We ran rev-vdW-DF2 on AlH(CH3)2Cl* + RuCl3* → Al(CH3)2Cl* + RuHCl3* on RuAl(100) (Al termination) (remark: this method puts whole depositions too far uphill; a bond is so stretched that an adsorbate may be little more than its pieces) and found that its energy of reaction with all species adsorbed separately is -0.47 eV.